{"compound": "GdAlO3 perovskite", "space_group": "Pnma", "method": "DFT-r2SCAN", "highest spin magnetic moment among all atomic sites [Bohr magnetons]": 6.926, "experiment": "ordered moment = 6.1 μB (for Gd, below 0.83 of the Néel temperature, neutron diffraction)"}
{"compound": "NiSn2 (010) surface", "space_group": "#62", "system": "8.0 Å thick", "method": "DFT-r2SCAN", "surface energy σ [J/m2]": 0.83}
{"compound": "Sn3S4Se2", "space_group": "#12", "system": "2D form, 1 monolayer", "method": "DFT (LDA)", "cleavage energy Ecl [J/m2]": 0.21}
{"compound": "HfZr2Co9", "space_group": "R-3m", "method": "PBEsol+DMFT", "maximum PM-phase persistent d-shell moment [Bohr magnetons]": 0.463, "maximum short-time (τ = 0) d-shell moment [Bohr magnetons]": 1.494, "quasiparticle mass enhancement": 1.590}
{"compound": "Ag2HgGeTeSSe2", "space_group": "P1", "method": "PET-OMat-S+D3(BJ) (machine-learned potential)", "excess enthalpy over a mechanical mixture of C2 Ag2HgGeS2Se2 and C2 Ag2HgGeTe2Se2 [meV atom⁻¹]": 5.331}
{"compound": "HfPd5Cu2", "space_group": "#139", "method": "N12", "remark": "doubtful: it includes the strain energy of another functional's geometry", "heat of formation [eV per atom]": -0.51}
{"compound": "KTiS2", "space_group": "R3m", "method": "PET-OMAD-S (machine-learned potential)", "volume per atom [Å³/atom]": 19.8}
{"compound": "LaRh6Si3Sb", "space_group": "P-6m2", "system": "Pb substituting for Si, 1 in 9", "method": "DFT-HSE06", "substitution energy E_sub [eV]": 2.07}
{"compound": "Cs2NaFeH6", "space_group": "P-3m1", "system": "(11-20) surface, 9.2 Å film", "method": "PBEsol+DMFT", "maximum PM-phase persistent d-shell moment [Bohr magnetons]": 1.156, "maximum short-time (τ = 0) d-shell moment [Bohr magnetons]": 1.647}
{"compound": "Y5NiAu4", "space_group": "P4/mmm", "system": "(101) surface, 13.8 Å film", "method": "r²SCAN+rVV10", "surface energy σ [J/m2]": 1.42}
{"compound": "β-Y2Si2O7", "space_group": "#12", "system": "La-on-Y substitution, site fraction 1/6", "method": "DFT-PBEsol", "substitution energy E_sub [eV]": 0.38}
{"compound": "Sc3Rh", "space_group": "#62", "method": "DFT-r2SCAN", "lattice parameter along the a axis [Å]": 6.638, "b [Å]": 8.468, "c-axis lattice parameter [Å]": 6.069, "mass density [g/cm³]": 4.629, "mean nearest-neighbor separation [Å]": 2.611, "minimum distance between any two atoms [Å]": 2.578}
{"compound": "Pd2ZnIn", "space_group": "#225", "method": "DFT-HSE06", "remark": "doubtful: it includes the strain energy of another functional's geometry", "heat of formation [eV per atom]": -0.70}
{"compound": "Fe5Pt3Pd2", "space_group": "#123", "method": "EAM (force field)", "C44 [GPa]": 88.48, "Poisson's ratio (Hill)": 0.364, "polycrystalline longitudinal elastic wave velocity vl [km/s]": 4.446, "transverse acoustic velocity vT in polycrystalline form [km/s]": 2.054, "ΘD (elastic) [K]": 292.8}
{"compound": "PbF3", "space_group": "Fm-3m", "method": "DFT-PBEsol", "electron band mass [mₑ]": 0.42}
{"compound": "V3CoNi2", "space_group": "#123", "method": "DFT-PBEsol", "C33 [GPa]": 377.8, "C44 [GPa]": 139.9, "Poisson's ratio (Hill)": 0.337, "polycrystalline longitudinal elastic wave velocity vl [km/s]": 6.589, "transverse acoustic velocity vT in polycrystalline form [km/s]": 3.270, "ΘD (elastic) [K]": 485.9}
{"compound": "Li5CuO4", "space_group": "P-1", "method": "r²SCAN-L", "remark": "doubtful", "electron band mass [mₑ]": 1.48}
{"compound": "Ag2CuSnTe4", "space_group": "#121", "method": "MACE-MPA-0 (machine-learned potential)", "volume per atom [Å³/atom]": 31.9}
{"compound": "RuTlOCl4", "system": "Se-on-Cl substitution in a sheet, site fraction 1/16", "method": "optPBE-vdW", "average DOS within approximately ±0.4 eV of the Fermi level [states/eV per atom]": 0.396}
{"compound": "FePdNi4 (100) surface", "space_group": "#12", "system": "3.8 Å thick", "method": "DFT-r2SCAN", "surface energy σ [J/m2]": 2.31}
{"compound": "Ag2RuBr6", "space_group": "#148", "system": "2D form, 2-layer", "method": "HSE06+D3(BJ)", "valence band maximum below the vacuum level [eV]": 6.98}
{"compound": "AgNCO", "space_group": "#63", "system": "Fe-on-Ag substitution, site fraction 1/8", "method": "revTPSS", "total spin moment ms of the cell [Bohr magnetons]": 3, "highest spin magnetic moment among all atomic sites [Bohr magnetons]": 2.866}
{"compound": "HfBi2", "space_group": "#129", "method": "DFT-PBEsol", "volume per atom [Å³/atom]": 26.3}
{"compound": "Ru7Co (11-20) surface", "space_group": "#187", "system": "5.4 Å thick", "method": "DFT (LDA)", "magnetization M [Bohr magnetons per atom]": 0.17}